Computed values

Compound, Space group, System, Method, Remark, ²⁷Al isotropic hyperfine coupling constant [MHz], Axial hyperfine coupling constant b of ²⁷Al with A∥ = a + 2b [MHz]
wurtzite AlN, P63mc, "interstitial H, charge 0, spin 1/2, about C3v symmetry, nucleus: Al with 4 N at 1.89 to 1.90 Å, 2.45 Å from the atom with the most spin, mean of 3 alike", r²SCAN on HSE06 geometries, this charge is never the stable one; the isotropic part lacks core polarization, 4.62, 1.04